At the TASK level, a Si dangling bond (backed by two Si and one O) with B in place of the Si near the interface of HfO2/SiO2 on Si(001) (0.6 Å into the silicon from its upper (001) interface with SiO2 (interface 1)) (remark: one site in one model; shallow levels aren't counted) shows a stable charge across the gap of Si of 0.00 e. According to HISS, a Si dangling bond (backed by three O) with As in place of the Si near the interface of SiO2 on Si(001) (3.1 angstroms inside the SiO2 (amorphous) from interface 1) (remark: one site in one model; shallow levels aren't counted) has a stable charge across the gap of Si of 0.00 e. At the TASK level, a regular Si-Si bond near the interface of Si4O5N2 on Si(001) (1.0 Å into the Si from interface 1, at a site bonded to 1 O + 3 Si) (remark: one site in one model; shallow levels aren't counted) shows a stable charge across the gap of Si of 0.00 e. According to r²SCAN, a Si dangling bond (backed by three Si) with P in place of the Si near the interface of HfO2 on Si(001) (0.7 Å into the Si from interface 2, the lower (001) face of Si against HfO2) (remark: one site in one model; shallow levels aren't counted) has a stable charge across the gap of Si of 0.00 e.